ordered GeSe0.5Te0.5 (R3m, no. 160), neutral Te-site vacancy (V_Te), 28-site supercell; evGW0@r2SCAN; calculated energy gap between occupied and unoccupied states 0.046 eV
Sc2IrBiO8 (scandium iridium bismuth oxide) (Cmmm, no. 65), neutral F interstitial defect (F_i), 24-site supercell; r2SCANh (remark: not the ground state); calculated energy gap between occupied and unoccupied states 0.000 eV; net magnetic moment of the simulation cell (spin only) 3 μB; max. atomic spin moment ms 0.906 μB
Al2In2N3P (Pm, no. 6); LDA; calculated energy gap between occupied and unoccupied states 0.000 eV
strontium metatantalate (P4/mmm, no. 123), neutral Ta-site vacancy (V_Ta), 36-site supercell; HSE06; calculated energy gap between occupied and unoccupied states 2.699 eV; net magnetic moment of the simulation cell (spin only) 1 μB; max. atomic spin moment ms 0.307 μB
GaCa2GeAs (P21/m, no. 11), P atom occupying a Ge lattice site (P_Ge), 1 out of 6; MS0; calculated energy gap between occupied and unoccupied states 0.000 eV
orthorhombic BaH4P2O8, neutral H-site vacancy (V_H) (site 2 of 2), 60-site supercell; DD-PBE0; calculated energy gap between occupied and unoccupied states 5.065 eV; net magnetic moment of the simulation cell (spin only) 1 μB; max. atomic spin moment ms 0.577 μB
rhombohedral CuScO2, Ti atom occupying a Sc lattice site (Ti_Sc), 1 out of 13; HSE06; calculated energy gap between occupied and unoccupied states 2.326 eV; net magnetic moment of the simulation cell (spin only) 1 μB; max. atomic spin moment ms 0.775 μB
CuAu-type copper indium disulfide, Pt atom occupying an In lattice site (Pt_In), 1 out of 8; r2SCAN+D3(BJ)-ATM; calculated energy gap between occupied and unoccupied states 0.000 eV
SnGe4Si7 (P3m1); PBEsol; calculated energy gap between occupied and unoccupied states 0.000 eV
Si8Ge5Sn3 (P3m1), Ga substituting for Si (site 5 of 8), 1 in 24; PBEsol; calculated energy gap between occupied and unoccupied states 0.000 eV
Zr2TiSn2Se10 (zirconium titanium tin selenide) (P3m1, no. 156), In atom occupying a Sn lattice site (In_Sn) (site 1 of 2), 1 out of 6; rVV10; calculated energy gap between occupied and unoccupied states 0.000 eV
scheelite lutetium vanadate, Ge atom occupying an O lattice site (Ge_O), 1 out of 16; B1WC; calculated energy gap between occupied and unoccupied states 1.608 eV; net magnetic moment of the simulation cell (spin only) 2 μB
diarsenic triselenide (C2/m, no. 12), Te atom occupying an As lattice site (Te_As) (3-fold site), 25% Te-doped; r2SCAN+rVV10; calculated energy gap between occupied and unoccupied states 0.000 eV
ordered Ge0.875Si0.125 (Pm, no. 6), neutral Ge-site vacancy (V_Ge) (site 12 of 14), 64-site supercell; r2SCAN; calculated energy gap between occupied and unoccupied states 0.000 eV
M-YTaO4 (C2/c), Li substituting for Ta, 1 in 8; DD-PBE0; calculated energy gap between occupied and unoccupied states 3.055 eV; net magnetic moment of the simulation cell (spin only) 4 μB; max. atomic spin moment ms 0.721 μB
SC16 GaAs (Pa-3), Pt substituting for Ga, 1 in 32; r2SCAN; calculated energy gap between occupied and unoccupied states 0.000 eV